PBE+U gives Sr8VGe2O14 (C2) a formation energy from the elements of -2.9 eV atom⁻¹. GGA-PBEsol predicts that TaCrCN (R3m) has a formation energy from the elements of -0.6 eV atom⁻¹. PBE+D3(BJ) gives NbS2Se2W (P-6m2) a formation energy from the elements of -0.8 eV atom⁻¹. MACE-MPA-0 (machine-learned potential) predicts that O6PbSnSr2 (I4/m) has a formation energy from the elements of -2.1 eV atom⁻¹. GGA-PBEsol gives KBiHf2O6 (Amm2) a formation energy from the elements of -2.8 eV atom⁻¹. GGA-PBEsol predicts that GeO4Zr (Cmmm) has a formation energy from the elements of -2.5 eV atom⁻¹. DFT-LDA predicts that BiGeSbTe4 (I-4m2) has a formation energy from the elements of 0.0 eV atom⁻¹. r2SCAN+D3(BJ) gives LiSc (P4mm) a formation energy from the elements of 0.1 eV atom⁻¹. DFT-LDA gives tetragonal STl (I4/mcm) a formation energy from the elements of -0.3 eV atom⁻¹. In the lab, it shows a formation enthalpy of -52.72 kJ/mol (298 K). r²SCAN predicts that N2VZr (P-3m1) (remark: doubtful) has a formation energy from the elements of -1.3 eV atom⁻¹. GGA-PBE gives AlCu2GaS4 (I-4) a formation energy from the elements of -0.7 eV atom⁻¹. PBE+D2 gives C5Si4Sn (P3m1) (remark: doubtful: it includes the strain energy of another functional's geometry) a formation energy from the elements of 0.0 eV atom⁻¹. r2SCAN+D3(BJ) gives W2SSe3 (P-6m2) a formation energy from the elements of -0.7 eV atom⁻¹. r²SCAN predicts that Ge3Ni4Si (Pmn21) has a formation energy from the elements of -0.3 eV atom⁻¹. DFT-LDA predicts that Al2AsGa2N3 (Pm) (remark: doubtful: it includes the strain energy of another functional's geometry) has a formation energy from the elements of -0.9 eV atom⁻¹. GGA-PBE predicts that GaInN2 (R-3m) (remark: doubtful: it includes the strain energy of another functional's geometry) has a formation energy from the elements of 0.2 eV atom⁻¹. GGA-PBE predicts that Li3ScF2Cl4 (I4/mmm) has a formation energy from the elements of -2.4 eV atom⁻¹. GGA-PBEsol gives ZrCo6Ge4Si2 (P-6m2) a formation energy from the elements of -0.5 eV atom⁻¹. GGA-PBEsol predicts that GePd4Si (P-6m2) (remark: doubtful: it includes the strain energy of another functional's geometry) has a formation energy from the elements of -0.5 eV atom⁻¹. GGA-PBEsol predicts that Ca2H6Hg (I4/mmm) has a formation energy from the elements of -0.2 eV atom⁻¹. MACE-MPA-0 (machine-learned potential) gives Ir2Cu (I4/mmm) a formation energy from the elements of 0.1 eV atom⁻¹. r²SCAN predicts that N3TaTiW (P-62m) (remark: doubtful: it includes the strain energy of another functional's geometry) has a formation energy from the elements of -1.2 eV atom⁻¹. MACE-MPA-0 (machine-learned potential) gives N5Nb3Zr2 (R-3m) a formation energy from the elements of -1.3 eV atom⁻¹. SevenNet-0 (machine-learned potential) predicts that PTl (Pm-3m) has a formation energy from the elements of 0.6 eV atom⁻¹. MACE-MPA-0 (machine-learned potential) gives AlPbO2 (P63/mmc) a formation energy from the elements of -1.5 eV atom⁻¹. GGA-PBE predicts that anatase HfO2 (I41/amd) has a formation energy from the elements of -3.5 eV atom⁻¹. As measured, HfO2 (monoclinic, P21/c) has a formation enthalpy of -1144.7 kJ/mol (298 K). r²SCAN gives CdCu5 (P6/mmm) a formation energy from the elements of 0.1 eV atom⁻¹. GGA-PBEsol predicts that Sn2Pb4C3Ge3 (P3m1) (remark: doubtful: it includes the strain energy of another functional's geometry) has a formation energy from the elements of 0.8 eV atom⁻¹. GGA-PBEsol predicts that InAl5N5As (P3m1) has a formation energy from the elements of -0.9 eV atom⁻¹. PET-OMat-S (machine-learned potential) gives PtAgCuNi (Pmmm) a formation energy from the elements of 0.0 eV atom⁻¹. PBE+D3 gives BaCd2S3 (Cmmm) a formation energy from the elements of -1.0 eV atom⁻¹. DFT-LDA gives AlInN2 (I-42d) a formation energy from the elements of -1.1 eV atom⁻¹.